Simulation summary

DFT-r2SCAN gives NiHoGe2 in #63 a ΔEf of -0.74 eV/atom.

r2SCAN+rVV10 gives Ba2HfTiO6 in P4mm a total magnetic moment per atom of 0.00 μB per atom.

r2SCANh gives Sr24W7TeO48 in P-1 a ΔEf of -2.93 eV/atom.

r2SCAN+rVV10 gives CuLaKTe4 in #129 an incompressibility of 37 GPa.

r2SCAN+rVV10 gives In3AsSe3 in #160 a total magnetic moment per atom of 0.00 μB per atom.

DFT-r2SCAN gives Pt6ZrSm in #123 a D_calc of 17.26 g/cc, an energy relative to competing phases of -7 meV per atom and an electronic density of states at the Fermi level N(EF) of 0.40 per eV per atom.

DFT-r2SCAN gives a (010)-oriented Mo7Sc16TeO48 surface in #69 an E_surf of 0.96 J m⁻².

DFT-r2SCAN gives Y16NiW7O48 in P1 a shear modulus of elasticity of 65 GPa and an E of 170 GPa.

DFT-r2SCAN gives a (110)-oriented Pd3Mn2 surface in #139 an E_surf of 1.67 J m⁻².

DFT-r2SCAN predicts that CrIn31O32 in #107 has a D_calc of 5.92 g/cc, an energy relative to competing phases of 22 meV per atom and a cohesive energy per atom of 4.18 eV/atom.

a learned potential, on slabs that it relaxed and DFT didn't predicts that Y3Si6N11 in #100 has a ⟨γ⟩_Wulff (MLIP-relaxed slabs, not DFT-relaxed) of 2.37 J m⁻², an area fraction of the dominant facet family in the Wulff shape (MLIP-relaxed slabs, no DFT relaxation) of 49 %, a flatness of the Wulff polyhedron based on surface slabs relaxed only with a machine-learned force field of 1.254, an equilibrium morphology elongation (slabs optimised with an ML potential, not with DFT) of 1 and a sphericity of the equilibrium crystal shape from slabs relaxed with a machine-learning potential rather than DFT of 0.95.

DFT-r2SCAN gives OsCa3LiO6 in #167 a total magnetic moment per atom of 0.00 μB per atom.

r2SCAN, with faces that a learned potential relaxed and DFT didn't gives Bi2MnZr6 in #189 an E_form of a 5 nm particle from MLFF-relaxed slabs not re-relaxed in DFT of -0.066 eV/atom.

DFT-HSE06 gives TaPb15Te24 in #1 a calculated bandgap energy of 0.45 eV.

DFT-r2SCAN predicts that Ru5Zr3Si2 in #127 has a ΔEf of -0.80 eV/atom.

DFT-r2SCAN predicts that a (10-1)-oriented Ir5La8Sr surface in #12 (remark: perhaps lowered by a distortion) has an E_surf of 0.63 J m⁻².